Simulation summary

Within GGA-PBEsol, Fe at the Ni position in monoclinic BiNiF5 (space group C2/c) (1/4 substitution) (remark: not the ground state) is found to have a total magnetic moment per cell of 10 μ_B and a maximum spin magnetic moment on a single atom of 3.616 μ_B.
A neutral vacancy on the Ag sublattice in monoclinic Au2AgCsSe2 (space group C2/m) (36-atom simulation cell) was studied in GGA-PBEsol (remark: doubtful), where its total magnetic moment per cell equals 0.356 μ_B and its maximum spin magnetic moment on a single atom equals 0.054 μ_B.
Within rVV10, vanadium at the Hf position in monoclinic HfTe3 (space group P21/m) (1/8 substitution) (remark: doubtful) is found to have a total magnetic moment per cell of 0.486 μ_B.
Within BLYP, In substituting for Si in SiP2O7 (space group P21/c) (1 in 4) is found to have a total magnetic moment per cell of 0.998 μ_B and a maximum spin magnetic moment on a single atom of 0.115 μ_B.
Cr substituting for Al in Ti3Al (space group P63/mmc) (1 in 6) was studied in LDA (remark: doubtful: the moment doesn't fit the electron count, so bands are partly filled on this k-mesh), where its total magnetic moment per cell equals 1.345 μ_B and its maximum spin magnetic moment on a single atom equals 1.034 μ_B.
Within LDA, In at the Sr position (5-fold site) in orthorhombic Sn2Sr3O7 (space group Cmcm) (1/6 substitution) (remark: doubtful) is found to have a total magnetic moment per cell of 0.003 μ_B and a maximum spin magnetic moment on a single atom of 0.001 μ_B.
Co substituting for Cu (site 2 of 2) in Cu2NiSnO4 (space group P2/m) (6.25% Co) was studied in PBEsol+U, where its total magnetic moment per cell equals 18 μ_B and its maximum spin magnetic moment on a single atom equals 2.090 μ_B.
Within HSE, As at the S position in tetragonal Ga2S2Te (space group I41md) (1/12 substitution) (remark: doubtful) is found to have a total magnetic moment per cell of 0.000 μ_B and a maximum spin magnetic moment on a single atom of 0.000 μ_B.
Within r²SCAN, Nb at the Ti position in cubic ordered Zr0.75Ti0.25O2 (space group P-43m) (1/4 substitution) is found to have a total magnetic moment per cell of 1 μ_B.
Within r²SCAN, Pb at the Ga position (site 2 of 2) in orthorhombic Ga4BaO7 (space group Pmn21) (1/16 substitution) is found to have a total magnetic moment per cell of 1 μ_B and a maximum spin magnetic moment on a single atom of 0.303 μ_B.
P at the S position (site 2 of 5) in a sheet of Sn4ZrS10 (1/20 substitution) was studied in optB88-vdW, where its total magnetic moment per cell equals 1 μ_B and its maximum spin magnetic moment on a single atom equals 0.594 μ_B.
A neutral Cs vacancy in Cs3PS3 (space group R3m) (28-atom cell) was studied in PBEsol+D3, where its total magnetic moment per cell equals 1 μ_B and its maximum spin magnetic moment on a single atom equals 0.171 μ_B.